Computed values

Within r2SCAN, orthorhombic La2 Ni1 Pd1 Zn4 (Amm2) is found to have a Vzz at the Ni nucleus of 8.80 ×10²¹ V/m², a η of the EFG at Ni of 0.06, a magnitude of e²qQ/h at the Ni site of 34.5 MHz, a highest nuclear quadrupole resonance frequency of nickel of 17.3 MHz, a Vzz at the Pd nucleus of 18.9 ×10²¹ V/m² and a η of the EFG at Pd of 0.27.

orthorhombic Cs2 Pt1 Se1 Te1 (Imm2) was studied in r2SCAN+rVV10, where its Vzz at the Cs nucleus equals 7.77 ×10²¹ V/m², its η of the EFG at Cs equals 0.79, its magnitude of e²qQ/h at the Cs site equals 0.645 MHz, its highest nuclear quadrupole resonance frequency of cesium equals 0.129 MHz, its Vzz at the Te nucleus equals -36.4 ×10²¹ V/m² and its η of the EFG at Te equals 0.38.

Mg3PdGa (Pmmn) was studied in r2SCAN, where its Vzz at the Pd nucleus equals 3.52 ×10²¹ V/m², its η of the EFG at Pd equals 0.85, its magnitude of e²qQ/h at the Pd site equals 56.2 MHz, its highest nuclear quadrupole resonance frequency of palladium equals 15.2 MHz, its Vzz at the Ga nucleus equals 5.43 ×10²¹ V/m² and its η of the EFG at Ga equals 0.27.

Within r2SCAN, SrPtF6 (P-31c) is found to have a Vzz at the Sr nucleus of -1.34 ×10²¹ V/m², a η of the EFG at Sr of 0.00, a magnitude of e²qQ/h at the Sr site of 9.92 MHz, a highest nuclear quadrupole resonance frequency of strontium of 1.65 MHz, a Vzz at the F nucleus of 21.2 ×10²¹ V/m² and a η of the EFG at F of 0.06.

Within r2SCAN, Ta2FeGa3 (P63/mmc) is found to have a Vzz at the Ta nucleus of 3.21 ×10²¹ V/m², a η of the EFG at Ta of 0.00, a magnitude of e²qQ/h at the Ta site of 246 MHz, a highest nuclear quadrupole resonance frequency of tantalum of 52.7 MHz, a Vzz at the Fe nucleus of 2.67 ×10²¹ V/m² and a η of the EFG at Fe of 0.00.

orthorhombic B2 Cu1 Y2 (Cmmm) was studied in r2SCAN, where its Vzz at the B nucleus equals -1.23 ×10²¹ V/m², its η of the EFG at B equals 0.07, its magnitude of e²qQ/h at the B site equals 1.21 MHz and its highest nuclear quadrupole resonance frequency of boron equals 0.604 MHz.

Within r2SCAN, tetragonal Cu1 O1 P1 Pa1 (P4/nmm) is found to have a Vzz at the Cu nucleus of -0.59 ×10²¹ V/m², a η of the EFG at Cu of 0.00, a magnitude of e²qQ/h at the Cu site of 3.14 MHz, a highest nuclear quadrupole resonance frequency of copper of 1.57 MHz, a Vzz at the P nucleus of 1.42 ×10²¹ V/m² and a η of the EFG at P of 0.00.

monoclinic As1 Ge1 Te3 Tl1 (P2_1/m) was studied in r2SCAN+rVV10, where its Vzz at the Tl nucleus equals 6.96 ×10²¹ V/m², its η of the EFG at Tl equals 0.99, its Vzz at the Ge nucleus equals -5.48 ×10²¹ V/m², its η of the EFG at Ge equals 0.48, its magnitude of e²qQ/h at the Ge site equals 26.0 MHz and its highest nuclear quadrupole resonance frequency of germanium equals 4.25 MHz.

monoclinic C14H14N6O (Cc) was studied in r2SCAN+rVV10, where its Vzz at the O nucleus equals -20.1 ×10²¹ V/m², its η of the EFG at O equals 0.85, its magnitude of e²qQ/h at the O site equals 12.4 MHz and its highest nuclear quadrupole resonance frequency of oxygen equals 3.37 MHz.

tetragonal Cs3 F8 Mo1 (I-42m) was studied in r2SCAN+U, where its Vzz at the Mo nucleus equals 11.9 ×10²¹ V/m², its η of the EFG at Mo equals 0.00, its magnitude of e²qQ/h at the Mo site equals 6.32 MHz and its highest nuclear quadrupole resonance frequency of molybdenum equals 1.90 MHz.

Within r2SCAN, KNaRuF6 (P-31c) is found to have a Vzz at the K nucleus of -0.86 ×10²¹ V/m², a η of the EFG at K of 0.33, a magnitude of e²qQ/h at the K site of 1.26 MHz, a highest nuclear quadrupole resonance frequency of potassium of 0.641 MHz, a Vzz at the Na nucleus of 0.63 ×10²¹ V/m² and a η of the EFG at Na of 0.04.

Within r2SCAN, trigonal Hf6 N2 O1 (P-31m) is found to have a Vzz at the Hf nucleus of 6.94 ×10²¹ V/m², a η of the EFG at Hf of 0.99, a magnitude of e²qQ/h at the Hf site of 566 MHz, a highest nuclear quadrupole resonance frequency of hafnium of 108 MHz, a Vzz at the O nucleus of -0.20 ×10²¹ V/m² and a η of the EFG at O of 0.00.

Within r2SCAN, tetragonal Al1 Co1 Rh2 (P4/mmm) is found to have a Vzz at the Rh nucleus of 2.13 ×10²¹ V/m², a η of the EFG at Rh of 0.00, a Vzz at the Co nucleus of 7.22 ×10²¹ V/m², a η of the EFG at Co of 0.00, a magnitude of e²qQ/h at the Co site of 73.3 MHz and a highest nuclear quadrupole resonance frequency of cobalt of 15.7 MHz.

Within r2SCAN, monoclinic H1 N2 Ra2 (C2/c) is found to have a Vzz at the Ra nucleus of -9.39 ×10²¹ V/m², a η of the EFG at Ra of 0.40, a Vzz at the N nucleus of -4.22 ×10²¹ V/m², a η of the EFG at N of 0.45, a magnitude of e²qQ/h at the N site of 2.08 MHz and a highest nuclear quadrupole resonance frequency of nitrogen of 1.80 MHz.

orthorhombic Ag2 S2 Se1 Sn1 (Cmc2_1) was studied in r2SCAN+rVV10, where its Vzz at the S nucleus equals 12.5 ×10²¹ V/m², its η of the EFG at S equals 0.06, its magnitude of e²qQ/h at the S site equals 20.9 MHz and its highest nuclear quadrupole resonance frequency of sulfur equals 10.5 MHz.

orthorhombic As1 N2 Ti4 (Cmcm) was studied in r2SCAN, where its Vzz at the As nucleus equals -6.09 ×10²¹ V/m², its η of the EFG at As equals 0.47, its magnitude of e²qQ/h at the As site equals 45.8 MHz, its highest nuclear quadrupole resonance frequency of arsenic equals 23.7 MHz, its Vzz at the N nucleus equals -1.23 ×10²¹ V/m² and its η of the EFG at N equals 0.71.

orthorhombic Ba1 Bi1 Sn1 (Cmcm) was studied in r2SCAN+rVV10, where its Vzz at the Bi nucleus equals 50.5 ×10²¹ V/m², its η of the EFG at Bi equals 0.58, its magnitude of e²qQ/h at the Bi site equals 515 MHz and its highest nuclear quadrupole resonance frequency of bismuth equals 83.5 MHz.

La2HfSe5 (Pnma) was studied in r2SCAN, where its Vzz at the La nucleus equals 6.00 ×10²¹ V/m², its η of the EFG at La equals 0.36, its magnitude of e²qQ/h at the La site equals 29.9 MHz, its highest nuclear quadrupole resonance frequency of lanthanum equals 6.31 MHz, its Vzz at the Hf nucleus equals 12.7 ×10²¹ V/m² and its η of the EFG at Hf equals 0.76.

orthorhombic As4 Rh5 Sr2 (Fmmm) was studied in r2SCAN, where its Vzz at the Sr nucleus equals 2.88 ×10²¹ V/m², its η of the EFG at Sr equals 0.77, its magnitude of e²qQ/h at the Sr site equals 21.3 MHz, its highest nuclear quadrupole resonance frequency of strontium equals 3.37 MHz, its Vzz at the As nucleus equals -10.3 ×10²¹ V/m² and its η of the EFG at As equals 0.41.

monoclinic Ir1 Na1 O6 Sr2 (P2_1/c) was studied in r2SCAN, where its Vzz at the Na nucleus equals 0.43 ×10²¹ V/m², its η of the EFG at Na equals 0.89, its magnitude of e²qQ/h at the Na site equals 1.07 MHz, its highest nuclear quadrupole resonance frequency of sodium equals 0.603 MHz, its Vzz at the Sr nucleus equals -3.42 ×10²¹ V/m² and its η of the EFG at Sr equals 0.47.

monoclinic K3 S3 Tl1 (C2/m) was studied in r2SCAN+rVV10, where its Vzz at the Tl nucleus equals 28.9 ×10²¹ V/m² and its η of the EFG at Tl equals 0.58.

monoclinic O2 Sr1 (C2/c) was studied in r2SCAN, where its Vzz at the Sr nucleus equals 1.75 ×10²¹ V/m², its η of the EFG at Sr equals 0.71, its magnitude of e²qQ/h at the Sr site equals 12.9 MHz, its highest nuclear quadrupole resonance frequency of strontium equals 2.06 MHz, its Vzz at the O nucleus equals 29.8 ×10²¹ V/m² and its η of the EFG at O equals 0.08.

Within r2SCAN, monoclinic Al2 In5 Sc4 (P2/m) is found to have a Vzz at the Al nucleus of -0.98 ×10²¹ V/m², a η of the EFG at Al of 0.87, a magnitude of e²qQ/h at the Al site of 3.49 MHz and a highest nuclear quadrupole resonance frequency of aluminum of 0.943 MHz.

tetragonal Hf1 Ru4 Sn3 (I4/mmm) was studied in r2SCAN, where its Vzz at the Hf nucleus equals -1.36 ×10²¹ V/m², its η of the EFG at Hf equals 0.00, its magnitude of e²qQ/h at the Hf site equals 111 MHz, its highest nuclear quadrupole resonance frequency of hafnium equals 23.8 MHz, its Vzz at the Ru nucleus equals 0.68 ×10²¹ V/m² and its η of the EFG at Ru equals 0.53.

Within r2SCAN+rVV10, orthorhombic Br1 Cr1 S1 (Pmmn) is found to have a Vzz at the Cr nucleus of 1.64 ×10²¹ V/m², a η of the EFG at Cr of 0.57, a magnitude of e²qQ/h at the Cr site of 5.95 MHz, a highest nuclear quadrupole resonance frequency of chromium of 3.13 MHz, a Vzz at the S nucleus of -2.17 ×10²¹ V/m² and a η of the EFG at S of 0.78.

Within r2SCAN, orthorhombic Ag1 Pd1 Y1 (Cmcm) is found to have a Vzz at the Ag nucleus of 10.1 ×10²¹ V/m² and a η of the EFG at Ag of 0.23.

Within r2SCAN+rVV10, Cs2UAs2S6 (C2/m) is found to have a Vzz at the Cs nucleus of -3.53 ×10²¹ V/m², a η of the EFG at Cs of 0.24, a magnitude of e²qQ/h at the Cs site of 0.293 MHz, a highest nuclear quadrupole resonance frequency of cesium of 0.062 MHz, a Vzz at the U nucleus of 4.93 ×10²¹ V/m² and a η of the EFG at U of 0.70.

Within r2SCAN, monoclinic Ba1 Cs2 Nb2 O7 (C2/m) is found to have a Vzz at the Cs nucleus of 6.59 ×10²¹ V/m², a η of the EFG at Cs of 0.02, a magnitude of e²qQ/h at the Cs site of 0.547 MHz, a highest nuclear quadrupole resonance frequency of cesium of 0.117 MHz, a Vzz at the Ba nucleus of 1.77 ×10²¹ V/m² and a η of the EFG at Ba of 0.12.

Within r2SCAN+rVV10, hexagonal Br4 Gd1 H2 Sc1 (P-6m2) is found to have a Vzz at the Gd nucleus of 9.08 ×10²¹ V/m², a η of the EFG at Gd of 0.00, a magnitude of e²qQ/h at the Gd site of 279 MHz, a highest nuclear quadrupole resonance frequency of gadolinium of 139 MHz, a Vzz at the Sc nucleus of 1.64 ×10²¹ V/m² and a η of the EFG at Sc of 0.00.

Within r2SCAN, tetragonal Cu1 Fe1 N1 Ni2 (P4/mmm) is found to have a Vzz at the Cu nucleus of -0.66 ×10²¹ V/m², a η of the EFG at Cu of 0.00, a magnitude of e²qQ/h at the Cu site of 3.51 MHz, a highest nuclear quadrupole resonance frequency of copper of 1.76 MHz, a Vzz at the N nucleus of -0.81 ×10²¹ V/m² and a η of the EFG at N of 0.00.

orthorhombic Rh1 Zn1 Zr2 (Amm2) was studied in r2SCAN, where its Vzz at the Rh nucleus equals 5.74 ×10²¹ V/m², its η of the EFG at Rh equals 0.79, its Vzz at the Zn nucleus equals 4.37 ×10²¹ V/m², its η of the EFG at Zn equals 0.36, its magnitude of e²qQ/h at the Zn site equals 12.9 MHz and its highest nuclear quadrupole resonance frequency of zinc equals 3.77 MHz.

Within r2SCAN+rVV10, rhombohedral O6 Sb1 Se2 (R3) is found to have a Vzz at the Sb nucleus of -3.40 ×10²¹ V/m², a η of the EFG at Sb of 0.00, a magnitude of e²qQ/h at the Sb site of 44.6 MHz and a highest nuclear quadrupole resonance frequency of antimony of 13.4 MHz.